Computed values

CsRbSr2Bi2 (P4mm) was studied in PET-MAD-S 1.6 (machine-learned potential), where its compression modulus equals 13 GPa. Ge2S6Sn (C2/c, #15) (in the unit cell of SnGe2Se6) was studied in GGA-PBEsol (remark: without LO-TO splitting), where its highest Γ-point phonon frequency equals 391 cm-1.